Calculated properties

With r2SCAN molecular dynamics, we obtain for the recoil ejection of O from the surface of O-modified Al(111) (10.9 O nm⁻² added to the bare surface) (T = 0 K, cell area A = 0.83 nm², E_recoil = 10.81 eV, outward and ⊥ surface, O bound to 3 substrate Al atoms, height −0.02 Å relative to the topmost atom, single trajectory) a kinetic energy of the O along the normal (at 4.82 fs) of 9.37 eV, a kinetic energy of the O along the normal (at 10.29 fs) of 6.36 eV, a kinetic energy of the O along the normal (at 15.91 fs) of 4.05 eV, a kinetic energy of the O along the normal (at 24.4 fs) of 2.67 eV, a kinetic energy of the O along the normal (at 34.61 fs) of 1.89 eV and a kinetic energy of the O along the normal (at 44.48 fs) of 1.46 eV.